- hexagonal ordered MnCoSi₀.₅Ge₀.₅ (P6̄m2), 1/1 superlattice: DFT-PBEsol VRH shear modulus G 83.11 GPa, Hill-averaged Young's modulus 219.8 GPa, highest Gamma-point phonon wavenumber of the calculated cell 383.4 cm⁻¹, VRH Poisson's ratio 0.322, aggregate compressional wave velocity V_P 6.275 km/s, polycrystalline shear wave velocity 3.213 km/s
- trigonal ordered Ta₀.₅Nb₀.₅S₂ (P3m1), 4/4 superlattice: optB86b-vdW calculated bandgap energy 0.0 eV